intermetallic Fe<sub>17</sub>NiGa<sub>6</sub> in C2 by rMS-RPBEl => electronic density of states near the Fermi level (within about 0.4 eV) 0.621 states/eV per atom, spin polarization P close to the Fermi level -38.16 %, maximum spin magnetic moment on a single atom 2.485 μB
Hf5Zr3In2Bi2 in Imm2 by PBEsol => electronic density of states near the Fermi level (within about 0.4 eV) 0.771 states/eV per atom, enthalpy of mixing ΔH<sub>mix</sub> from the Cmmm end members Hf<sub>4</sub>InBi and Zr<sub>4</sub>InBi 0.245 meV per atom